DFT results

r²SCAN+rVV10 predicts that Pu2Br5 in P21/m has a computed band gap of 0.0 eV.

r²SCAN+rVV10 gives Na2PaBr6 in P-31c a computed band gap of 1.3 eV.

HSE06 gives Ca3Sr2Sb3 in P63/mcm a computed band gap of 0.0 eV.

r²SCAN+rVV10 predicts that In2Te5(II) in C2/c has a computed band gap of 1.0 eV.

HSE06 predicts that Sc2O2Se in P63/mmc has a computed band gap of 2.2 eV.

HSE06 gives CuY2O4 in Cmce a computed band gap of 2.8 eV.

HSE06 predicts that ZrS2 in P63mc has a computed band gap of 1.8 eV. When ZrS2 (P-3m1) is measured, the band gap is 1.82 eV.

r²SCAN+rVV10 gives ordered Cs2Se0.5S0.5 in P4/mmm a computed band gap of 2.1 eV.

HSE06 predicts that AcLiPH in P4/nmm has a computed band gap of 1.2 eV.

r²SCAN+rVV10 predicts that ZnHSe in C2/m has a computed band gap of 2.4 eV.

HSE06 predicts that C18H12CuN2O2 in P21/c has a computed band gap of 2.2 eV.

r²SCAN gives Sn4Ru4Sr3 in I-43m a computed band gap of 0.0 eV.